Calculated properties

According to N12, P_O (next to 1 Ru) in K2NiF4-type Sr2RuO4 (1 of 20 replaced) has a DOS near EF (about ±0.4 eV) of 0.619 states/eV per atom.

According to HSE12, MgTiAuAg (space group No. 216) has a DOS near EF (about ±0.4 eV) of 0.423 states/eV per atom.

At the DFT (PBEsol) level, CsSnTe2S (space group No. 2) shows a G_Hill of 5.96 GPa, a Young's modulus (Voigt–Reuss–Hill average) of 15.55 GPa and a Poisson's ratio (Voigt–Reuss–Hill average) of 0.304.

According to MGGAC, Mn2GeSe4 (space group No. 121) (remark: not the ground state) has a net spin moment of 1.43 μB per atom.